Computed values

## Co1 Ir3 Pd2 Y8 (space group Pm)
vdW-DF-C09 results
remark: doubtful: it includes the strain energy of another functional's geometry
mixing energy relative to Y4Ir2Pd and Y4Co2Pd in the R-3m structure: 2.390 meV atom⁻¹